Simulation summary

* orthorhombic AuRhF4 (gold rhodium fluoride) in #65: HSE06+D3(BJ) calculated direct band gap 1.806 eV
* LaSi2 in I41/amd, on the lattice of YSi2: PBEsol DOS within ~0.2 eV of E_F 0.429 states/eV per atom
* tetragonal Sr4PbS5 (strontium lead sulfide) in #139: DD-RSH-CAM calculated band gap 2.28 eV
* Fe3RuSi4 in Im-3m: LDA volume 10.6 A^3/atom